rhombohedral ZrTiPt2Si2 (zirconium titanium platinum silicide) in R3m, no. 160
functional: PBEsol
elastic constant C33: 283.5 GPa
elastic constant C44: 62.49 GPa
Poisson's ratio (Hill average): 0.322
longitudinal speed of sound in a polycrystal: 5.383 km/s
transverse speed of sound in a polycrystal: 2.758 km/s
elastic Debye temperature: 353.6 K

KInSe2 in R-3m, on the lattice of AgInSe2
functional: r2SCAN
elastic constant C33: 108.5 GPa
elastic constant C44: 54.92 GPa
Poisson's ratio (Hill average): 0.342
longitudinal speed of sound in a polycrystal: 4.899 km/s
transverse speed of sound in a polycrystal: 2.400 km/s
elastic Debye temperature: 284.0 K

rhombohedral COSe in R3m, no. 160
functional: rVV10
elastic constant C33: 42.83 GPa
elastic constant C44: 3.07 GPa
Poisson's ratio (Hill average): 0.273

tetragonal ordered Ge0.9Sn0.1 in I-4, no. 82
functional: GFN1-xTB (tight binding)
elastic constant C33: 104.2 GPa
elastic constant C44: 38.67 GPa
Poisson's ratio (Hill average): 0.299
Vickers hardness (empirical estimate): 4.927 GPa
longitudinal speed of sound in a polycrystal: 4.701 km/s
transverse speed of sound in a polycrystal: 2.519 km/s

rhombohedral Ca2Pd3Ga intermetallic in R-3m, no. 166
functional: PBEsol
elastic constant C33: 177.8 GPa
elastic constant C44: 24.25 GPa
Poisson's ratio (Hill average): 0.324
longitudinal speed of sound in a polycrystal: 4.613 km/s
transverse speed of sound in a polycrystal: 2.353 km/s
elastic Debye temperature: 297.8 K

trigonal TaNbInC (tantalum niobium indium carbide) in P-3m1, no. 164
functional: PBEsol
elastic constant C33: 298.4 GPa
elastic constant C44: 116.8 GPa
Poisson's ratio (Hill average): 0.248
longitudinal speed of sound in a polycrystal: 5.487 km/s
transverse speed of sound in a polycrystal: 3.177 km/s
elastic Debye temperature: 422.1 K

tetragonal Tl2TeCl4I2 in I4/m, no. 87
functional: vdW-DF3-opt1
elastic constant C33: 38.40 GPa
elastic constant C44: 9.10 GPa
Poisson's ratio (Hill average): 0.308
longitudinal speed of sound in a polycrystal: 2.339 km/s
transverse speed of sound in a polycrystal: 1.231 km/s
elastic Debye temperature: 130.0 K

Ag2CdGeS4 in I-42m
functional: PBEsol
elastic constant C33: 83.16 GPa
elastic constant C44: 23.80 GPa
Poisson's ratio (Hill average): 0.379
longitudinal speed of sound in a polycrystal: 4.286 km/s
transverse speed of sound in a polycrystal: 1.892 km/s
elastic Debye temperature: 225.8 K

Lu3O4At in P4/mmm
functional: PBEsol
elastic constant C33: 90.49 GPa
elastic constant C44: 10.24 GPa
Poisson's ratio (Hill average): 0.306

tetragonal Sr2IrPtSi2 (strontium iridium platinum silicide) in P-4m2, no. 115
functional: BLYP
elastic constant C33: 23.66 GPa
elastic constant C44: 25.23 GPa
Poisson's ratio (Hill average): 0.174
longitudinal speed of sound in a polycrystal: 3.204 km/s
transverse speed of sound in a polycrystal: 2.014 km/s
elastic Debye temperature: 225.3 K

BaSrCl4 in P4/mmm
functional: HSE06
elastic constant C33: 61.84 GPa
elastic constant C44: 8.91 GPa
Poisson's ratio (Hill average): 0.326
longitudinal speed of sound in a polycrystal: 3.901 km/s
transverse speed of sound in a polycrystal: 1.982 km/s
elastic Debye temperature: 210.9 K

tetragonal MgZrBi intermetallic in P4/nmm, no. 129
functional: r2SCAN
elastic constant C33: 139.2 GPa
elastic constant C44: 32.56 GPa
Poisson's ratio (Hill average): 0.264
longitudinal speed of sound in a polycrystal: 3.989 km/s
transverse speed of sound in a polycrystal: 2.259 km/s
elastic Debye temperature: 258.0 K

tetragonal Sc3Au2Zn intermetallic in P4/mmm, no. 123
functional: PBEsol
elastic constant C33: 127.4 GPa
elastic constant C44: 60.23 GPa
Poisson's ratio (Hill average): 0.324
longitudinal speed of sound in a polycrystal: 4.237 km/s
transverse speed of sound in a polycrystal: 2.161 km/s
elastic Debye temperature: 272.2 K

Ir5Cu in P4/mmm
functional: optPBE-vdW
elastic constant C33: 378.3 GPa
elastic constant C44: 172.3 GPa
Poisson's ratio (Hill average): 0.263
longitudinal speed of sound in a polycrystal: 4.980 km/s
transverse speed of sound in a polycrystal: 2.823 km/s
elastic Debye temperature: 384.4 K

Mg3Pt2Cd2 in R-3m
functional: PBEsol
elastic constant C33: 110.0 GPa
elastic constant C44: 19.97 GPa
Poisson's ratio (Hill average): 0.396
longitudinal speed of sound in a polycrystal: 3.648 km/s
transverse speed of sound in a polycrystal: 1.514 km/s
elastic Debye temperature: 192.0 K

GeBi2Sb2S7 in P-3m1
functional: rVV10
elastic constant C33: 46.77 GPa
elastic constant C44: 22.64 GPa
Poisson's ratio (Hill average): 0.249